Computed values

Within DFT-r2SCAN, Fe2Pd7 (Fmmm) (ferromagnetic (010) sheets with alternating magnetization) is found to have a net magnetic moment μ of 0.00 μB/atom.
Within MACE-MPA-0 (machine-learned potential), Ca2Li4Zn3Ga (P-4m2) is found to have an E_f of -0.15 eV atom⁻¹.
Ag2HfS2Se (C2/m) was studied in DFT-HSE06, where its calculated Eg equals 1.81 eV.
Within DFT (LDA), C8H4Cl2N2 (C2/c) (pressure: 4 GPa) is found to have a directional harmonic mean hole mass ⟨1/mh*⟩⁻¹ of 1.290 m_0.
Within DFT-PBEsol, TaSi3CGe3 (P3m1) is found to have a volume per atom of 18.5 A^3/atom.
Within DFT-r2SCAN, Ba3NiNb2O9 (P-3m1) (remark: doubtful) is found to have an average electron effective mass of 1.16 m_0.
Hf3Si (Pmmn) was studied in DFT-r2SCAN, where its volume per atom equals 19.2 A^3/atom.
Within PBEsol+DMFT, Ta3Ni4 (I4/mmm) (+1% uniaxial strain parallel to [100]) is found to have a largest local d moment surviving at long times in the paramagnet of 0.047 μ_B, a maximum short-time (τ = 0) d-shell moment of 1.042 μ_B and a m*/m_band of 1.136.
Within HISS+SOC, NbV3 (P4/nmm) (remark: doubtful: it relaxed to a cell whose proportions differ from the given one's by over 8%) is found to have a density of states within about 0.2 eV of the Fermi energy of 0.800 states/eV per atom.
Fe6CoGe (P4/mmm) was studied in v2-sregTM, where its density of states within about 0.2 eV of the Fermi energy equals 0.730 states/eV per atom, its near-EF spin polarization equals -41.72 % and its largest local magnetic moment (spin contribution) equals 2.418 μ_B.
Au4Ga3Bi3 (P3m1) was studied in r2SCAN+SOC, where its density of states within about 0.2 eV of the Fermi energy equals 0.394 states/eV per atom.
Within DFT-r2SCAN, Ti7Bi (I4/mmm) (biaxially strained by -3% in the (110) plane) is found to have a lattice strain Δd/d0 of the (110) planes of 1.763 %.
Within PBEsol+U, KHgN3O6 (R3) is found to have a directional harmonic mean hole mass ⟨1/mh*⟩⁻¹ of 1.414 m_0.
Within DFT-r2SCAN, Cu2Pb3Se3Te2 (R-3m) is found to have a density ρ of 8.062 g/cm³, a mean nearest-neighbour distance of 2.905 Å, a cell parameter a of 4.123 Å, a lattice parameter c of 52.09 Å and a mean Cu-site bond distance (CN = 6) of 2.713 Å.
Within DFT-PBEsol, Ti3ZrBi2P2 (P-6m2) (P3m1-type order, 23% pairs of dissimilar atoms) is found to have a Debye temperature from elastic wave velocities of 350.0 K.
Ta3WC3 (R3m) was studied in DFT-PBEsol, where its volume per atom equals 11.9 A^3/atom.